## Er7C2NI12 [#2]
r2SCAN+rVV10 results
5d-projected electron count per Er site in the occupied bands: 1.7
occupied Er 5d band center relative to the valence band maximum: -2.63 eV
2p-projected electron count per C site in the occupied bands: 3.1
occupied C 2p band center relative to the valence band maximum: -2.98 eV
2p-projected electron count per N site in the occupied bands: 4.0
occupied N 2p band center relative to the valence band maximum: -2.73 eV

## La2NiGe [#11]
r2SCAN results
nearest-neighbour Ni–Ge distance: 2.52 angstrom
nearest-neighbour La–Ni distance: 2.82 angstrom

## ZrFePt2 [#139]
r2SCAN results
mean imaginary part of the interband dielectric function from 800 to 2500 nm: 17

## C14H14ClNO5 [#4]
r2SCAN+rVV10 results
m_e*: 18.00 m₀

## Ba3Ir4In4 [#217]
r2SCAN results
principal EFG component V_zz at the Ba site: -19.3 ×10²¹ V/m²
asymmetry parameter of the electric field gradient at Ba: 0.00
unsigned quadrupole coupling constant (QCC) of Ba: 110 MHz
highest Ba NQR frequency: 55.1 MHz
principal EFG component V_zz at the In site: -21.3 ×10²¹ V/m²
asymmetry parameter of the electric field gradient at In: 0.00

## Cs2Cu2Sb2Se5 [#2]
HSE06 results
computed smallest direct band-gap energy E_g,dir: 1.68 eV
computed band gap in the presence of spin-orbit coupling: 1.60 eV
computed direct band gap with SOC: 1.65 eV

## CoNi2IrAl4 [R-3m]
r2SCAN results
magnetic moment on the cobalt atom: 1.23 Bohr magnetons
magnetic moment on the nickel atom: 0.40 Bohr magnetons
magnetic moment on the iridium atom: 0.14 Bohr magnetons

## C11H18O3 [#4]
r2SCAN+rVV10 shifted to the HSE06 gap results
static refractive index n(0): 1.59
optical permittivity ε_opt: 2.52
n at 589 nm: 1.60
optical anisotropy Δn in the long-wavelength limit: 0.098
Δn at 589 nm: 0.107
Abbe coefficient: 56

## Sc2CoPd [P4/mmm]
r2SCAN results
3d-projected electron count per Sc site in the occupied bands: 1.9
centroid of the occupied Sc 3d PDOS (E_F = 0): -2.15 eV
3d-projected electron count per Co site in the occupied bands: 7.8
centroid of the occupied Co 3d PDOS (E_F = 0): -2.06 eV
4d-projected electron count per Pd site in the occupied bands: 9.2
centroid of the occupied Pd 4d PDOS (E_F = 0): -3.96 eV

## Fe3Co2Pt3 [#71]
r2SCAN results
magnitude of m_s(Co) with SOC: 1.98 Bohr magnetons
magnitude of m_s(Pt) with SOC: 0.40 Bohr magnetons
total spin moment (SOC included): 14.12 μB per formula unit

## Ba6As2IBr3 [#12]
r2SCAN+rVV10 results
mean atoms-in-molecules (AIM) basin volume for Ba: 30.7 Å3
mean atoms-in-molecules (AIM) basin volume for As: 46.8 Å3
mean atoms-in-molecules (AIM) basin volume for I: 49.1 Å3
mean atoms-in-molecules (AIM) basin volume for Br: 41.7 Å3

## BaNbF6 [#166]
r2SCAN results
m*_DOS (electrons): 6.0 m₀
effective density of states in the conduction band at 300 K: 3.7e+20 cm^-3
separation between the lowest conduction band and the next one of the same spin: 0.00 eV
absolute energy difference between the majority- and minority-spin conduction band edges: 0.44 eV
valence-band hole effective mass: 36 m₀
hole density-of-states effective mass: 22 m₀

## LaGe (lanthanum monogermanide) [#63]
r2SCAN results
average volume per atom: 27.0 Å³ per atom

## RbLiMgPo2 [#119]
r2SCAN+rVV10 results
m_e*: 0.16 m₀

## Ba2RhAgIn6 [P-3m1]
r2SCAN results
width of the photon-energy range with hyperbolic dispersion: 0.00 eV
mean imaginary part of the interband dielectric function from 800 to 2500 nm: 35

## CsCd2ScBr8 [#12]
r2SCAN+rVV10 results
effective hole mass 13° away from the [101] direction: 0.96 m₀
effective hole mass 21° away from the [10−1] direction: 4.5 m₀
hole effective mass along [010]: 10 m₀

## Mg3Rh3In [#166]
r2SCAN results
ΔH_f: -0.52 eV/atom

## Pu7AsBr12 [#148]
r2SCAN+U results
nearest-neighbour Pu–As distance: 2.96 angstrom
nearest-neighbour Pu–Br distance: 3.00 angstrom

## AlSeCl7 [P1]
r2SCAN+rVV10 results
effective hole mass 9° away from the [11−1] direction: 20 m₀
effective hole mass 13° away from the [011] direction: 39 m₀

## In2TaBr8 [#2]
r2SCAN+rVV10 results
net magnetization: 0.00 μB per atom

## Y3ScRh4 [P4/mmm]
r2SCAN results
4d-projected electron count per Y site in the occupied bands: 2.0
centroid of the occupied Y 4d PDOS (E_F = 0): -2.58 eV
3d-projected electron count per Sc site in the occupied bands: 1.7
centroid of the occupied Sc 3d PDOS (E_F = 0): -2.54 eV
4d-projected electron count per Rh site in the occupied bands: 8.4
centroid of the occupied Rh 4d PDOS (E_F = 0): -2.56 eV

## ZnGa6Sn [P-1]
r2SCAN results
remark: metallic, and in good metals electrons carry most of the heat
Pugh's ratio B/G: 2.75
P-wave velocity V_P: 3.68 km s⁻¹
S-wave velocity V_S: 1.82 km s⁻¹
v_m: 2.04 km s⁻¹
Debye temperature: 227 K
minimum phonon thermal conductivity: 0.57 W/mK

## NaBa4F10 [C2/m]
HSE06 results
computed E_g: 3.49 eV

## GaV2Te4 [#12]
r2SCAN+rVV10 results
nearest-neighbour V–Te distance: 2.69 angstrom
nearest-neighbour Ga–Te distance: 2.96 angstrom